Calculated properties

DFT-HSE06 gives HfFe2Ni3 in Imm2 a ΔHf of -0.21 eV per atom.
DFT-r2SCAN predicts that neutral V_Sc in Sc2MnTeO8 in #65 (supercell of 24 atoms) has a net spin magnetic moment per cell of 3.026 Bohr magnetons and a largest local spin magnetic moment μ_spin of 2.299 Bohr magnetons.
r²SCAN+D3(BJ) gives a HgZn4STe4(100) slab in #44 (slab thickness = 8.5 Å) an ionization energy of 5.61 eV.
DFT-HSE06 predicts that a Rh5Ni(110) slab in #123 (slab thickness = 7.5 Å) (remark: doubtful: it includes the strain energy of another functional's geometry) has a γ_surf of 2.77 J m⁻².
DFT-r2SCAN gives In substituting for Ga in Mg2Pt3Ga2 in R-3m (1 in 14) a cell parameter a of 4.344 angstrom, a lattice constant c of 21.26 angstrom, an average bond length at the dopant site (10 nearest neighbors) of 2.823 angstrom and a change in average atomic volume of 0.903 %.
HSE06+D3(BJ) predicts that Pb_Bi (site 3 of 4) in ScBi4SbTe9 in #8 (1 out of 12) has a computed width of the largest electronic gap close to EF of 0.882 eV and a computed E_gap (HOMO-LUMO) of 0.000 eV.
DFT-PBEsol predicts that Ag2HgSnS3Te in #8 has a bulk elastic modulus of 51 GPa.
DFT-PBEsol predicts that a LuCoO3 perovskite(100) slab in #62 (slab thickness = 10.8 Å) (remark: doubtful: the gap is so narrow that the bands may be crossed or inverted) has a computed band-gap energy of 0.05 eV.
DFT-PBEsol gives Nb8Ni in #139 a lowest zone-center optical phonon frequency (negative if imaginary) of 115.8 1/cm.
DFT-PBEsol predicts that neutral V_S (site 3 of 3) in Ba2UCu2S5 in #12 (supercell of 30 atoms) has a largest displacement magnitude among host-lattice atoms of 0.533 angstrom.
PBEsol+DMFT predicts that Cr4SbSe8 in R-3m has a largest long-lived d-shell local moment in the paramagnetic state of 3.396 Bohr magnetons and a max. instantaneous d moment of 3.605 Bohr magnetons.
DFT-HSE06 predicts that Ru substituting for Zn (site 2 of 2) in 4H-ZnS in P63mc (1 in 16) has an energy of substitution of 3.13 eV.
PBEsol+DMFT gives Ni3Au2In2 in #166 a largest long-lived d-shell local moment in the paramagnetic state of 0.102 Bohr magnetons, a max. instantaneous d moment of 0.970 Bohr magnetons and a ratio of the quasiparticle effective mass to the band mass of 1.366.
DFT-HSE06 predicts that V4Pd in #69 (remark: doubtful: it includes the strain energy of another functional's geometry) has a ΔHf of -0.13 eV per atom.
OFR2 predicts that Pb substituting for Si in LaV2Si2C in P4/mmm (1 in 8) (remark: doubtful: it includes the strain energy of another functional's geometry) has an energy of substitution of 1.76 eV.
BEEF-vdW predicts that Mo_Ta (site 1 of 3) in Ta5In in #12 (1 out of 20) (remark: doubtful: it includes the strain energy of another functional's geometry) has an energy of substitution of -0.11 eV.